First-principles data

CoNi5Ga (Cm) by r2SCAN (remark: the magnetic order is undecided) => magnetic moment 0.6 μ_B/atom
trigonal YCrI (P-3m1) by r2SCAN+rVV10 => calculated energy gap 0.0 eV
orthorhombic Ti5W3B4N4 (Amm2) by r2SCAN => magnetic moment 0.0 μ_B/atom
orthorhombic Na2NiS2 (Ibam) by r2SCAN => maximum local moment m_max 1.25 μB, saturation magnetization 0.00 T, FM stabilisation energy against the most favourable competing order -48 meV per magnetic atom
NaFeTcCl6 (C2) by r2SCAN+U (remark: the magnetic order is undecided) => magnetic moment 0.2 μ_B/atom
Cs2KLaCl6 (Fm-3m) by r2SCAN => magnetic moment 0.0 μ_B/atom
spinel Fe3S4 by r2SCAN => density 4.05 g/cm³, decomposition energy (negative if stable) -5 meV per atom, E_coh per atom 4.23 eV/atom, electronic density of states at the Fermi level N(EF) 0.63 per eV per atom; vs experiment: density 4.079 g/cm³ (300 K)
rhombohedral Ba3Sr15Ni2 (R3m) by r2SCAN => formation enthalpy 0.0 eV/atom